First-principles data

Task: estimate the HSE06 result for a pair made of indium substituting for hafnium and interstitial copper (In_Hf–Cu_i) in baddeleyite-type hafnium dioxide (in its lowest form at each charge) (remark: not checked against measurements).
Answer: ΔE^f (q = +2, E_F = E_v, hydrostatic, ΔV/V_0 = -1.5%) 168 meV, ΔE^f (q = +2, E_F = E_v, hydrostatic, ΔV/V_0 = +1.5%) -195 meV, E_form(ε_biax = -2%) − E_form(ε_biax = 0), (001) plane, q = +2, E_F = E_V 270 meV, E_form(ε_biax = +2%) − E_form(ε_biax = 0), (001) plane, q = +2, E_F = E_V -351 meV, formation energy change ΔE_form at the VBM for defect charge +2 (uniaxial stress ∥ [100], -1% strain) 62 meV and formation energy change ΔE_form at the VBM for defect charge +2 (uniaxial stress ∥ [100], +1% strain) -70 meV

Q: What does HSE06 give for a pair made of fluorine substituting for nitrogen and manganese substituting for gallium (FN–MnGa) in wurtzite gallium(III) nitride (in its lowest form at each charge) (remark: not checked against measurements)?
A: The ΔE^f (q = -1, E_F = E_v, hydrostatic, ΔV/V_0 = -1.5%) is 158 meV, the ΔE^f (q = -1, E_F = E_v, hydrostatic, ΔV/V_0 = +1.5%) is -165 meV, the E_form(ε_biax = -2%) − E_form(ε_biax = 0), (001) plane, q = -1, E_F = E_V is -6 meV, the E_form(ε = -1%) − E_form(ε = 0), uniaxial σ ∥ [100], q = -1, E_F = E_V, lowest-energy orientation is -67 meV and the E_form(ε = +1%) − E_form(ε = 0), uniaxial σ ∥ [100], q = -1, E_F = E_V, lowest-energy orientation is -72 meV.

Task: estimate the HSE06 result for a pair made of aluminum substituting for silicon and phosphorus substituting for silicon (AlSi–PSi) in orthorhombic disilicon dinitride oxide (Si2N2O) (Cmc21) (in its lowest form at each charge) (remark: not checked against measurements).
Answer: formation energy relative to the unstrained crystal at -1.5% hydrostatic volume strain, defect charge 0 20 meV, formation energy relative to the unstrained crystal at +1.5% hydrostatic volume strain, defect charge 0 -25 meV, strain-induced shift in formation energy under -2% in-plane biaxial strain on (001), charge state q = 0 48 meV, strain-induced shift in formation energy under +2% in-plane biaxial strain on (001), charge state q = 0 -92 meV, ΔE_f (q = 0) at -1% strain under uniaxial stress along [100] 21 meV and ΔE_f (q = 0) at +1% strain under uniaxial stress along [100] -24 meV

Task: estimate the HSE06 result for sulfur substituting for oxygen (SO) in α-aluminium oxide (R-3c) (in its lowest form at each charge) (remark: not checked against measurements).
Answer: formation energy relative to the unstrained crystal at -1.5% hydrostatic volume strain, defect charge 0 335 meV, formation energy relative to the unstrained crystal at +1.5% hydrostatic volume strain, defect charge 0 -327 meV, strain-induced shift in formation energy under -2% in-plane biaxial strain on (001), charge state q = 0 711 meV, strain-induced shift in formation energy under +2% in-plane biaxial strain on (001), charge state q = 0 -683 meV, formation enthalpy change of the defect in charge state 0 with uniaxial loading along [100] to -1% strain, preferred orientation 120 meV and formation enthalpy change of the defect in charge state 0 with uniaxial loading along [100] to +1% strain, preferred orientation -122 meV

Task: estimate the HSE06 result for N on O's site next to Sn on Si's site in α-quartz SiO2 (P3221) (in its lowest form at each charge) (remark: the supercell may bias an open shell's anisotropy; not checked against measurements).
Answer: formation energy relative to the unstrained crystal at -1.5% hydrostatic volume strain, defect charge 0 49 meV, formation energy relative to the unstrained crystal at +1.5% hydrostatic volume strain, defect charge 0 -44 meV, strain-induced shift in formation energy under -2% in-plane biaxial strain on (001), charge state q = 0 124 meV, strain-induced shift in formation energy under +2% in-plane biaxial strain on (001), charge state q = 0 -107 meV, formation enthalpy change of the defect in charge state 0 with uniaxial loading along [100] to -1% strain, preferred orientation -3 meV and formation enthalpy change of the defect in charge state 0 with uniaxial loading along [100] to +1% strain, preferred orientation -51 meV

Task: estimate the HSE06 result for B on Si's site next to Si on Hf's site in HfSiO4 (I41/amd) (in its lowest form at each charge) (remark: the supercell may bias an open shell's anisotropy; not checked against measurements).
Answer: ΔE^f (q = -2, E_F = E_v, hydrostatic, ΔV/V_0 = -1.5%) -78 meV, ΔE^f (q = -2, E_F = E_v, hydrostatic, ΔV/V_0 = +1.5%) 25 meV, E_form(ε_biax = -2%) − E_form(ε_biax = 0), (001) plane, q = -2, E_F = E_V -264 meV, E_form(ε_biax = +2%) − E_form(ε_biax = 0), (001) plane, q = -2, E_F = E_V -42 meV, E_form(ε = -1%) − E_form(ε = 0), uniaxial σ ∥ [100], q = -2, E_F = E_V, lowest-energy orientation -94 meV and E_form(ε = +1%) − E_form(ε = 0), uniaxial σ ∥ [100], q = -2, E_F = E_V, lowest-energy orientation -34 meV

Q: What does HSE06 give for a pair made of beryllium substituting for gallium and germanium substituting for gallium (BeGa–GeGa) in monoclinic gallia (in its lowest form at each charge) (remark: not checked against measurements)?
A: The formation energy relative to the unstrained crystal at -1.5% hydrostatic volume strain, defect charge 0 is -154 meV, the formation energy relative to the unstrained crystal at +1.5% hydrostatic volume strain, defect charge 0 is 145 meV, the strain-induced shift in formation energy under -2% in-plane biaxial strain on (001), charge state q = 0 is -257 meV, the strain-induced shift in formation energy under +2% in-plane biaxial strain on (001), charge state q = 0 is 238 meV, the ΔE_f (q = 0) at -1% strain under uniaxial stress along [100] is -10 meV and the ΔE_f (q = 0) at +1% strain under uniaxial stress along [100] is 8 meV.

Task: estimate the HSE06 result for a pair made of a gallium-on-arsenic antisite defect and silicon substituting for arsenic (GaAs–SiAs) in zinc-blende gallium(III) arsenide (F-43m) (in its lowest form at each charge) (remark: the spin is unsure).
Answer: formation energy relative to the unstrained crystal at -1.5% hydrostatic volume strain, defect charge 0 49 meV, formation energy relative to the unstrained crystal at +1.5% hydrostatic volume strain, defect charge 0 -55 meV, strain-induced change in formation energy of the defect in charge state 0, most favourable orientation, (001) biaxial strain of -2% -165 meV, strain-induced change in formation energy of the defect in charge state 0, most favourable orientation, (001) biaxial strain of +2% -172 meV, formation enthalpy change of the defect in charge state 0 with uniaxial loading along [110] to -1% strain, preferred orientation -45 meV and formation enthalpy change of the defect in charge state 0 with uniaxial loading along [110] to +1% strain, preferred orientation -69 meV

Q: What does HSE06 give for Bi on B's site in cubic BAs (F-43m) (in its lowest form at each charge) (remark: not checked against measurements)?
A: The ΔE^f (q = +2, E_F = E_v, hydrostatic, ΔV/V_0 = -1.5%) is 393 meV, the ΔE^f (q = +2, E_F = E_v, hydrostatic, ΔV/V_0 = +1.5%) is -381 meV, the formation energy relative to the unstrained crystal at -2% biaxial strain in the (001) plane, most stable orientation, defect charge +2, Fermi energy at the valence band edge is 1017 meV, the formation energy relative to the unstrained crystal at +2% biaxial strain in the (001) plane, most stable orientation, defect charge +2, Fermi energy at the valence band edge is -386 meV, the E_form(ε = -1%) − E_form(ε = 0), uniaxial σ ∥ [110], q = +2, E_F = E_V, lowest-energy orientation is 334 meV and the E_form(ε = +1%) − E_form(ε = 0), uniaxial σ ∥ [110], q = +2, E_F = E_V, lowest-energy orientation is -97 meV.

Q: What does HSE06 give for a pair made of carbon substituting for nitrogen and scandium substituting for aluminum (CN–ScAl) in wurtzite aluminum nitride (in its lowest form at each charge) (remark: not checked against measurements)?
A: The formation energy relative to the unstrained crystal at -1.5% hydrostatic volume strain, defect charge 0 is 204 meV, the formation energy relative to the unstrained crystal at +1.5% hydrostatic volume strain, defect charge 0 is -199 meV, the strain-induced shift in formation energy under -2% in-plane biaxial strain on (001), charge state q = 0 is 607 meV, the strain-induced shift in formation energy under +2% in-plane biaxial strain on (001), charge state q = 0 is -612 meV, the formation enthalpy change of the defect in charge state 0 with uniaxial loading along [100] to -1% strain, preferred orientation is 107 meV and the formation enthalpy change of the defect in charge state 0 with uniaxial loading along [100] to +1% strain, preferred orientation is -110 meV.

Task: estimate the HSE06 result for a pair made of a gold substitutional and an antimony substitutional (AuSi–SbSi) in diamond cubic silicon (Fd-3m) (in its lowest form at each charge) (remark: the spin is unsure).
Answer: formation energy relative to the unstrained crystal at -1.5% hydrostatic volume strain, defect charge 0 131 meV, formation energy relative to the unstrained crystal at +1.5% hydrostatic volume strain, defect charge 0 -128 meV, strain-induced change in formation energy of the defect in charge state 0, most favourable orientation, (001) biaxial strain of -2% 40 meV, strain-induced change in formation energy of the defect in charge state 0, most favourable orientation, (001) biaxial strain of +2% -479 meV, formation enthalpy change of the defect in charge state 0 with uniaxial loading along [110] to -1% strain, preferred orientation -59 meV and formation enthalpy change of the defect in charge state 0 with uniaxial loading along [110] to +1% strain, preferred orientation -127 meV

Task: estimate the HSE06 result for a pair made of phosphorus substituting for silicon and a silicon vacancy (PSi–VSi) in zinc-blende SiGe (an ordered alloy, in its lowest form at each charge) (remark: the spin is unsure; not checked against measurements).
Answer: formation energy relative to the unstrained crystal at -1.5% hydrostatic volume strain, defect charge 0 -152 meV, formation energy relative to the unstrained crystal at +1.5% hydrostatic volume strain, defect charge 0 126 meV, strain-induced change in formation energy of the defect in charge state 0, most favourable orientation, (001) biaxial strain of -2% -614 meV, strain-induced change in formation energy of the defect in charge state 0, most favourable orientation, (001) biaxial strain of +2% 8 meV, formation enthalpy change of the defect in charge state 0 with uniaxial loading along [110] to -1% strain, preferred orientation -194 meV and formation enthalpy change of the defect in charge state 0 with uniaxial loading along [110] to +1% strain, preferred orientation -21 meV